Calculated properties

a Si dangling bond (backed by two O and one Si) with added Br near the interface of SiO2 on Si(110), 1.4 Å into the amorphous SiO2 from interface 1 by HSE06 (remark: one site in one model; shallow levels aren't counted; a lower structure may be missing) → Fermi-level-independent charge state within the band gap of Si 0.00 e
oxygen vacancy (V_O) in the vicinity of the HfSiO4/Si(001) interface, 1.2 Å into amorphous HfSiO4 from interface 2, the lower Si(001) face against HfSiO4, site bonded to 1 Hf + 1 Si by HSE06 (remark: one site in one model; shallow levels aren't counted) → Fermi-level-independent charge state within the band gap of Si 0.00 e